Q: What does r²SCAN give for a neutral Ta-site vacancy (V_{Ta}) (site 2 of 2) in orthorhombic TaPt (space group Pmma) (24-site supercell)?
A: The average outward movement of the atoms coordinating the defect site is -0.034 angstrom and the largest atomic shift in the host crystal is 0.205 angstrom.

Task: estimate the r²SCAN+D3(BJ)-ATM result for rhombohedral SrSnO₃ (space group R3̄c).
Answer: theoretical band gap 2.64 eV
Measurements on SrSnO3 (Pnma) find a band gap of 4.16 eV.

Task: estimate the HSE result for the (10-10) surface of Pd2NiAu (space group R-3m) (4.0 Å film).
Answer: DOS near EF (about ±0.2 eV) 0.305 states/eV per atom, spin polarization ratio near the Fermi energy -14.00 % and maximum spin magnetic moment on a single atom 1.487 μB

Q: What does r²SCAN+rVV10 give for a triclinic MnIr₂Ni₆(0 0 1) slab (space group P1̄) (21.6 Å slab) (remark: not the ground state)?
A: The DOS near EF (about ±0.2 eV) is 0.924 states/eV per atom, the spin polarization ratio near the Fermi energy is -40.98 % and the maximum spin magnetic moment on a single atom is 3.526 μB.

Task: estimate the r²SCAN+D3(BJ)-ATM result for a neutral Al-site vacancy (V_{Al}) in rhombohedral Sc₄PdZnAl₂ (space group R3̄m) (32-site supercell).
Answer: DOS near EF (about ±0.4 eV) 0.639 states/eV per atom

Task: estimate the vdW-DF3-opt2 result for trigonal SnAu₂InBi (space group P3m1).
Answer: theoretical band gap 0.00 eV

Task: estimate the GGA-PBEsol result for a (001)-oriented slab of Hf₂Sn (about 14 Å thick, with niobium in place of the outermost hafnium).
Answer: DOS near EF (about ±0.2 eV) 1.353 states/eV per atom

Q: What does r²SCAN+D3(BJ)-ATM give for a neutral Rb-site vacancy (V_{Rb}) in tetragonal Rb₂GeCl₄Br₂ (space group I4/mmm) (36-atom simulation cell, with respect to the elemental phases) (remark: doubtful: it includes the strain energy of another functional's geometry)?
A: The defect formation energy is 5.72 eV.

Task: estimate the HSE result for a neutral Mg-site vacancy (V_{Mg}) (next to 1 Ga, 10 Mg and 1 Sn) in hexagonal Mg₁₄GaSn (space group P6̄m2) (32-atom simulation cell, with respect to the elemental phases) (remark: doubtful: it includes the strain energy of another functional's geometry).
Answer: defect formation energy 0.69 eV

Q: What does r²SCAN+rVV10 give for the (110) surface of ZrRhAs (space group F-43m) (4.3 Å film)?
A: The CBM depth below vacuum is 3.56 eV.

Q: What does optPBE-vdW give for an Ag atom occupying a Cu lattice site (Ag_{Cu}) in tetragonal CuCr₂O₄ (space group I4₁/amd) (1 out of 4) (remark: doubtful: it includes the strain energy of another functional's geometry)?
A: The ΔE_sub is 1.11 eV.

Task: estimate the r²SCAN+SOC result for the (110) surface of SrMg4 (space group I4/m) (20.3 Å film) (remark: doubtful: it includes the strain energy of another functional's geometry).
Answer: E_surf 0.69 J/m^2

Task: estimate the LDA result for a neutral O vacancy (next to 2 Hf and 2 Zn) in Zn2HfO4 (space group Imma) (28-atom cell).
Answer: theoretical largest Eg near the Fermi energy 2.211 eV and theoretical HOMO-LUMO gap 2.211 eV

Task: estimate the HSE result for a tetragonal YScIn₂N₄(1 1 0) slab (space group P4mm) (9.4 Å slab).
Answer: valence band maximum below the vacuum level 4.25 eV

Q: What does PET-MAD-S 1.6 (machine-learned potential) give for a Mo atom occupying a W lattice site (Mo_{W}) in hexagonal TaWSe₄ (space group P6̄m2) (1 out of 4) (remark: doubtful: it includes the strain energy of another functional's geometry)?
A: The ΔE_sub is -0.40 eV.

Task: estimate the TASK result for a monoclinic Zr₂RhAu₆(0 0 1) slab (space group C2/m) (12.5 Å slab).
Answer: E_vac − EF 4.40 eV

Task: estimate the r²SCAN result for Al substituting for Si in HfRh4Zn2Si (space group P4/mmm) (1 in 4).
Answer: DOS near EF (about ±0.4 eV) 0.219 states/eV per atom

Task: estimate the r²SCAN+rVV10 result for a Zn atom occupying an Al lattice site (Zn_{Al}) (next to 6 Al and 6 Mn) in orthorhombic MnAl₂ (space group Cmcm) (1 out of 24) (remark: not the ground state; doubtful: it includes the strain energy of another functional's geometry).
Answer: ΔE_sub 0.37 eV

Q: What does GGA-PBEsol give for a tetragonal Nb₈Ni(1 0 0) slab (space group I4/mmm) (19.1 Å slab)?
A: The E_vac − EF is 3.75 eV.

Q: What does HSE12s give for an orthorhombic TaIrSi(0 0 1) slab (space group Pnma) (3.6 Å slab)?
A: The theoretical band gap is 0.00 eV.

Q: What does r²SCAN+D3(BJ) give for an orthorhombic Sc₃Cu(0 1 0) slab (space group Immm) (7.1 Å slab)?
A: The DOS near EF (about ±0.2 eV) is 1.663 states/eV per atom.

Q: What does GGA-PBEsol give for a neutral Ga antisite on the Zn site (Ga_{Zn}) in rhombohedral Sc₄RhZnGa₂ (space group R3̄m) (32-atom simulation cell, with respect to the elemental phases)?
A: The defect formation energy is -0.37 eV.

Task: estimate the r²SCAN result for a rhombohedral LiYPo₂(112̄0) slab (space group R3̄m) (13.1 Å slab).
Answer: valence band maximum below the vacuum level 4.83 eV

Q: What does LDA give for a neutral Si vacancy (site 5 of 5) in SiGe (space group Imm2) (32-atom cell, Ge-rich)?
A: The defect formation energy is 2.92 eV.